First-principles data

With DFT-PBEsol, we obtain for a neutral Sb interstitial in AlSb (Cmc21) (under +0.5% of biaxial strain in the (11-20) plane, 32-atom cell) (remark: doubtful) a total magnetization of the cell of 0.005 Bohr magnetons and a maximum atom-resolved spin moment of 0.001 Bohr magnetons.

Calculations on a sheet of SnP2S6 (R3) (1 layer) with DFT (LDA) yield a calculated direct band gap of 1.204 eV.

Calculations on the (110) surface of MoGeSi (I4mm) (9.2 Å film) with DFT-PBEsol yield a near-Fermi-level density of states (DOS, window half-width ≈ 0.2 eV) of 0.549 states/eV per atom.

Calculations on RuIrSi2 (P4/mmm) with r2SCAN+SOC (remark: doubtful: it includes the strain energy of another functional's geometry) yield a formation enthalpy of -0.42 eV per atom.

With rev-vdW-DF2, we obtain for a nanosheet of Sn3PtSe8 (C2/m) (N = 2 layers) a mean nearest-neighbor separation of 2.621 Å, an out-of-plane distance between the outermost atoms of 9.157 Å and a mean interlayer spacing ⟨d⟩ of 5.901 Å.

Calculations on ordered Cd0.5Hg0.5Se0.5Te0.5 (R3m) with PW91 yield a volume per atom of 33.3 Å^3/atom.

With DFT-PBE, we obtain for a (100)-oriented surface of Ga2S2Se (Imm2) (5.6 Å slab) a VBM depth below vacuum of 5.92 eV.

With DFT (LDA), we obtain for ordered Ta0.5Nb0.5N (P-6m2) a formation enthalpy of -1.58 eV per atom.

Calculations on Ga6P3Sb2As (C2) with HSE06@PBE yield a calculated band gap Eg of 1.06 eV.

With DFT-r2SCAN, we obtain for Pb replacing Bi in Bi2Ti4O11 (C2/m) (1 of 4 replaced) (remark: doubtful: it includes the strain energy of another functional's geometry) a ΔE_sub of 1.35 eV.

Calculations on Se replacing As in Ga3AsSb2 (P3m1) (1 of 4 replaced) with DFT-PBE yield a ΔE_sub of -0.01 eV.

Calculations on W3S4Se2 (Cm) with PBE+D3(BJ) yield a formation enthalpy of -0.81 eV per atom.

With PET-OMat-S (machine-learned potential), we obtain for the (100) surface of Ni2CuSn (Ama2) (6.4 Å film) a surface energy γ of 1.20 J m⁻².

Calculations on a neutral F interstitial in NaAuF4 (I4/mcm) (24-atom cell) with DFT-PBE yield a total magnetization of the cell of 0.990 Bohr magnetons and a maximum atom-resolved spin moment of 0.308 Bohr magnetons.

Calculations on a nanosheet of BiSbTe3 with HSE06@PBE (remark: doubtful) yield an electron affinity χ of 4.04 eV.

With PET-OMAD-S (machine-learned potential), we obtain for ordered CuBr0.5Cl0.5 (Cm) an alloy formation enthalpy from the P63mc parent compounds CuCl and CuBr of 2.664 meV/atom.